1. the gas-phase dissociation Cu(nacnac)(NH3)⁻ (in loosely held pieces) → Cu(NH3)⁻ + nacnac, nacnac: N,N'-dimethyl-2,4-pentanediiminato: ωB97M-V//ωB97X-D3(BJ) (remark: not checked against measurements; the ion is at best metastable; a dipole-bound anion wouldn't show in this basis) dissociation energy at 0 K 2.83 eV
2. CH2OH* → CH2* + OH* on Co/Si-terminated CoSi(100): RPBE//rev-vdW-DF2 (remark: not checked against measurements) reaction energy relative to isolated adsorbed species, without coadsorbate interactions -0.97 eV